Simulation summary

compound & case & theory & remark & result \\
\hline
reaction Ir(EtCp)* → Ir(cyclo[C(CHCH3)CHCHCHCH])* + H* on Al/Ir-terminated IrAl(110) & - & r²SCAN+rVV10//rev-vdW-DF2 & the same calculation in rev-vdW-DF2 missed its lab check & activation barrier from the adsorbed reactant 0.63 eV \\
surface dissociation step H2(ad) → 2 H(ad) on molybdenum(110) with a pre-existing fluorine coverage of 10.7 atoms per nm² & periodic surface cell of 1.12 square nanometres & rev-vdW-DF2 & this method missed its lab check on clean surfaces' barriers; an adsorbed state may be short-lived; the layer has a lower arrangement that the search missed & activation barrier from the adsorbed reactant 0.29 eV \\
the reaction CH3C(CH)N* → CH3CCH* + N* on Si-terminated Mo3Si(110) & - & RPBE//rev-vdW-DF2 & - & activation barrier from the adsorbed reactant 1.40 eV \\
splitting of chemisorbed CH3CH(CH3)O into adsorbed CH3CHCH3 and an oxygen adatom on Si-terminated C54-type TiSi2(111) & - & rev-vdW-DF2 & this method missed its lab check & activation barrier from the adsorbed reactant 1.03 eV \\
bond scission step MoN(CO)2* → Mo(CO)2* + N* on the Mo/N-terminated (001) facet of β-Mo2N & - & r²SCAN+rVV10//rev-vdW-DF2 & the same calculation in rev-vdW-DF2 missed its lab check; the barrier may be far too high, as the path may not begin at the reactant's lowest pose & activation barrier from the adsorbed reactant 0.88 eV \\
reaction TiCpCl* → TiCl* + (Cp)* on Al-terminated Al3Ti(110) & - & RPBE//rev-vdW-DF2 & only an estimate, as no saddle converged & activation barrier from the adsorbed reactant 1.52 eV \\
reaction Ru(C6H6)* → Ru(cyclo[CCHCHCHCHCH])* + H* on Ru(10-15) & - & rev-vdW-DF2 & this method missed its lab check; the barrier may be too low, as DFT didn't follow the whole path & activation barrier from the adsorbed reactant 0.85 eV \\
surface step SiCl2OC(CH3)(CHC(CH3)(O))* → SiClOC(CH3)(CHC(CH3)(O))* + Cl* on the Co/Si-terminated CoSi(100) surface & - & optB88-vdW//rev-vdW-DF2 & the same calculation in rev-vdW-DF2 missed its lab check; the top lies below the separated reactants or products & activation barrier from the adsorbed reactant 0.36 eV \\
the reaction SiHOC(CH3)(CHC(CH3)(O))* → acac* + SiH* on Si-terminated PtSi(011) (axes b < a < c) & acac: acetylacetonate & RPBE//rev-vdW-DF2 & a much lower path may exist & activation barrier from the adsorbed reactant 1.41 eV \\
CH2CC* dissociation to CHCC* + H* on Ni-terminated δ-Ni2Si(100) (cell axes ordered b < a < c) & - & RPBE//rev-vdW-DF2 & - & activation barrier from the adsorbed reactant 0.92 eV \\
dissociation of adsorbed CHNCH into adsorbed HCN and CH on the Si-terminated (112) surface of tetragonal MoSi2 & - & optB88-vdW//rev-vdW-DF2 & the same calculation in rev-vdW-DF2 missed its lab check; the surface itself rearranges & activation barrier from the adsorbed reactant 1.15 eV \\
reaction Ti(N(CH3)2)3(NH2)(Cp)* → Ti(N(CH3)2)3(Cp)* + NH2* on N/Ti-terminated TiN(100) & - & r²SCAN+rVV10//rev-vdW-DF2 & the same calculation in rev-vdW-DF2 missed its lab check & activation barrier from the adsorbed reactant 1.00 eV \\
SiH2CH3* dissociation to SiHCH3* + H* at the (110) surface of tungsten & - & RPBE//rev-vdW-DF2 & - & activation barrier from the adsorbed reactant 0.04 eV \\
CH2NCH2* dissociation to CH2NCH* + H* at the (111) surface of iridium & - & rev-vdW-DF2 & this method missed its lab check & activation barrier from the adsorbed reactant 0.48 eV \\
reaction Al(C2H5)2(Cp)* → Al(C2H5)2* + (Cp)* on Al/Rh-terminated RhAl(110) & - & r²SCAN+rVV10//rev-vdW-DF2 & the same calculation in rev-vdW-DF2 missed its lab check & activation barrier from the adsorbed reactant 0.74 eV; energy of the transition state relative to the gas-phase reactant -2.28 eV \\
cleavage of iodine from surface-bound SiBrI3, with SiBrI2 and I both staying adsorbed, on NbSi2(10-12) terminated by silicon & - & rev-vdW-DF2 & this method missed its lab check; it probably has a faster way to split & activation barrier from the adsorbed reactant 0.01 eV; energy of the transition state relative to the gas-phase reactant -0.88 eV \\